DFT results

Mo₃Pt₂N(111) surface (space group P4₁32) by r2SCAN meta-GGA → surface energy 2.70 J/m²
RbCrV₂O₇ (space group P2/c) by r2SCAN+rVV10 → formation energy -2.57 eV per atom
SmPt₃Se₄ (space group Pm3̄n) by r2SCAN meta-GGA → density 10.16 g/cm³, energy above competing phases 110 meV/atom, states at Fermi level 0.37 per eV per atom
BaSr₂O₃ (space group P3̄m1), Ag_Sr center by r2SCAN, against HSE06's band edges → defect's acceptor level, above the valence-band top 1.56 eV, defect's deepest level, from the nearer band edge 1.56 eV
Ca3Pd2Cu (space group Pnma), (001) surface by r2SCAN meta-GGA → surface energy 0.75 J/m²
Al₇CrRu₈O₃₂ (space group P1̄) by r2SCAN meta-GGA → shear modulus 115 GPa, Young's modulus 298 GPa
Ni₅Pt(151) surface (space group Cmmm) by r2SCAN meta-GGA → work function 4.75 eV
Li2TaNbO6 (space group R3), interstitial Na by r2SCAN, against HSE06's band edges → defect's donor level, below the conduction-band bottom 0.66 eV, defect's deepest level, from the nearer band edge 0.66 eV
Ti₃Zn₃N (space group Fd3̄m) by r2SCAN+rVV10 → density 6.40 g/cm³, energy above competing phases -13 meV/atom, cohesive energy 4.35 eV/atom, states at Fermi level 0.60 per eV per atom
SrAl₂Sb₂O₇ (space group R32) by G₀W₀@r2SCAN → calculated band gap by G0W0 5.56 eV
LiCaAs (space group Pnma) by HSE06 hybrid DFT → calculated band gap 1.80 eV
Ag₂CuSbTe₄(112) surface (space group I4̄2m) by r2SCAN meta-GGA → surface energy 0.25 J/m²
MgBeSe₂ (space group I4̄2d), N_Se center by r2SCAN, against HSE06's band edges → defect's acceptor level, above the valence-band top 0.76 eV, defect's deepest level, from the nearer band edge 0.76 eV
CrIrO₄ (space group I4₁md) by r2SCAN meta-GGA → density 8.41 g/cm³, energy above competing phases 5 meV/atom, cohesive energy 5.24 eV/atom, states at Fermi level 0.32 per eV per atom
Ca₁₆ScAl₂₃O₅₂ (space group I4̄) by r2SCAN meta-GGA → density 2.60 g/cm³, energy above competing phases 50 meV/atom, cohesive energy 6.19 eV/atom
La36Mo5SeO72 (space group P-1) by r2SCAN meta-GGA → formation energy -3.38 eV per atom
TbH2Br (space group R-3m) by r2SCAN+rVV10 (remark: 4f moments left out) → magnetic moment 0.00 μB per atom
ordered Mg₀.₅Hg₀.₅S(001) surface (space group P4̄m2) by band alignment in G0W0 (on r2SCAN's bands) → ionisation energy by G0W0 7.12 eV, electron affinity by G0W0 at the most stable face 4.67 eV
Hg2SeS (space group P-4m2), (102) surface by r2SCAN meta-GGA → surface energy 0.19 J/m²
UPt(112) surface (space group Cmcm) by r2SCAN meta-GGA → work function 3.22 eV
Mn₃Pd₄ (space group I4/mmm) by r2SCAN meta-GGA → magnetic moment 0.00 μB per atom
Cu4FeSe4 (space group I-42m), (105) surface by r2SCAN meta-GGA → surface energy 0.45 J/m²
NaBiTi₂O₆ (space group R3) by r2SCAN meta-GGA → formation energy -2.64 eV per atom
Sr₇Ti₆Ir₂NbO₂₄ (space group P1) by r2SCAN meta-GGA → shear modulus 83 GPa, Young's modulus 214 GPa
LaAg(CO₃)₂ (space group Pmc2₁) by r2SCAN+rVV10 → density 4.92 g/cm³, energy above competing phases 26 meV/atom, cohesive energy 5.96 eV/atom
Ca₂CdSbP (space group Cmc2₁) by r2SCAN meta-GGA → formation energy -1.01 eV per atom
Cd₈Ge₇SiP₁₆ (space group I4̄), NM calculation by r2SCANh → volume 22.2 Å³ per atom
Sc₂Zr₅O₁₃ (space group R3) by the study of doping limits (r2SCAN, against HSE06's band edges) → n-type doping limit below the conduction-band bottom 0.91 eV, p-type doping limit above the valence-band top 2.33 eV
orthorhombic Cu₂CdGeS₄, V_S× center, under sulfur-rich conditions by r2SCAN+rVV10 → formation energy 2.17 eV
Sc4O (space group P2/m), (102) surface by r2SCAN meta-GGA → work function 3.21 eV
NdGaTe₂ (space group P2₁/m) by r2SCAN+rVV10 → density 6.90 g/cm³, energy above competing phases 23 meV/atom
Zr₄BN₂ (space group C2/m) by r2SCAN meta-GGA → volume 14.8 Å³ per atom